DFT results

| Crystal | Symmetry | Functional | Result |
|---|---|---|---|
| VPt9In2 | P4/mmm | r²SCAN | EFG tensor eigenvalue Vzz for V -3.20 ×10²¹ V/m²; V quadrupolar asymmetry parameter ηQ 0.00; magnitude of the V quadrupole coupling constant 4.03 MHz; highest NQR transition frequency for V 0.863 MHz; EFG tensor eigenvalue Vzz for In 1.33 ×10²¹ V/m²; In quadrupolar asymmetry parameter ηQ 0.00 |
| Ca2LaMoO6 | P-1, No. 2 | r2SCAN+U | EFG tensor eigenvalue Vzz for Ca 4.12 ×10²¹ V/m²; Ca quadrupolar asymmetry parameter ηQ 0.22; magnitude of the Ca quadrupole coupling constant 4.06 MHz; highest NQR transition frequency for Ca 0.867 MHz; EFG tensor eigenvalue Vzz for La -22.6 ×10²¹ V/m²; La quadrupolar asymmetry parameter ηQ 0.43 |
| ordered MgGa0.8Al0.2 | P4/mmm, No. 123 | r²SCAN | EFG tensor eigenvalue Vzz for Al -0.51 ×10²¹ V/m²; Al quadrupolar asymmetry parameter ηQ 0.00; magnitude of the Al quadrupole coupling constant 1.83 MHz; highest NQR transition frequency for Al 0.548 MHz |
| potassium tetrachloroferrate(III) (KFeCl4) | Pnna, No. 52 | r2SCAN+U+rVV10 | EFG tensor eigenvalue Vzz for K -0.33 ×10²¹ V/m²; K quadrupolar asymmetry parameter ηQ 0.63; magnitude of the K quadrupole coupling constant 0.475 MHz; highest NQR transition frequency for K 0.253 MHz; EFG tensor eigenvalue Vzz for Fe -1.69 ×10²¹ V/m²; Fe quadrupolar asymmetry parameter ηQ 0.15 |
| ScTiZn6 | P-6m2, No. 187 | r²SCAN | EFG tensor eigenvalue Vzz for Sc 1.39 ×10²¹ V/m²; Sc quadrupolar asymmetry parameter ηQ 0.00; magnitude of the Sc quadrupole coupling constant 7.37 MHz; highest NQR transition frequency for Sc 1.58 MHz; EFG tensor eigenvalue Vzz for Ti 2.02 ×10²¹ V/m²; Ti quadrupolar asymmetry parameter ηQ 0.00 |
| GaCr5S8 | Cm, No. 8 | r²SCAN | EFG tensor eigenvalue Vzz for Ga 0.78 ×10²¹ V/m²; Ga quadrupolar asymmetry parameter ηQ 0.16; magnitude of the Ga quadrupole coupling constant 3.22 MHz; highest NQR transition frequency for Ga 1.62 MHz |
| Ca2Pd5Zn2Ga | P4/mbm, No. 127 | r²SCAN | EFG tensor eigenvalue Vzz for Ca -1.63 ×10²¹ V/m²; Ca quadrupolar asymmetry parameter ηQ 0.94; magnitude of the Ca quadrupole coupling constant 1.61 MHz; highest NQR transition frequency for Ca 0.313 MHz; EFG tensor eigenvalue Vzz for Zn -4.33 ×10²¹ V/m²; Zn quadrupolar asymmetry parameter ηQ 0.14 |
| C8H6Cl2CuN2 | C2/m, No. 12 | r2SCAN+rVV10 | EFG tensor eigenvalue Vzz for Cu -10.5 ×10²¹ V/m²; Cu quadrupolar asymmetry parameter ηQ 0.36; magnitude of the Cu quadrupole coupling constant 55.6 MHz; highest NQR transition frequency for Cu 28.4 MHz; EFG tensor eigenvalue Vzz for N -6.05 ×10²¹ V/m²; N quadrupolar asymmetry parameter ηQ 0.38 |